First-principles data

CaSeO4 (Ima2); DD-r2SCANH with spin-orbit coupling; bandgap difference (lowest direct − fundamental, DD-r2SCANH): 0.12 eV